Computed values

triclinic NaLi3H12Si8O24 (space group P1, No. 1) by GGA-PBEsol (remark: doubtful: the cell isn't fully relaxed) → volume per atom 10.2 Å³/atom
triclinic In4GaAl2As7 (space group P1, No. 1), neutral Al vacancy (site 1 of 2), 28 atoms per supercell, pure elements as reference by SevenNet-l3i5 (machine-learned potential) → formation energy E_f 2.23 eV